Computed values

crystal & case & method & remark & result \\
\hline
amorphous SiO2 with 4.1 OH per nm² & band of the antisymmetric Si-O stretch of O bonded to two Si (mixed with the rock of CH3 bonded to N; antisymmetric N-C stretch of CH3 bonded to N; one mode per cell) at the reacting site after the step O-H* + SiMe2(NMe2)2 → O-SiMe(NMe2)2* + CH4, 1.5 nm² cell & r²SCAN+rVV10 & such values missed their lab check in r2SCAN+rVV10; one small patch, and a learned potential made the glass; the product may have lower forms & ω$_{harm}$ 1155 cm^-1 \\
SiH2(NEt2)2 adsorbed on fluorinated bixbyite In2O3(111), with 3.4 bridging F per nm² & coverage 0.56 per nm², reacted: its Si on 1 O, rearranged, and in the adsorbate 1 Si-H bond opened and 1 N-H bond formed & rev-vdW-DF2//r²SCAN+rVV10 & not checked against measurements; electrons probably enter the slab's conduction band, so it's sensitive to the cell and method; other products may be lower & reaction energy for chemisorption from the gas, with reaction at the surface (negative = exothermic) -2.91 eV \\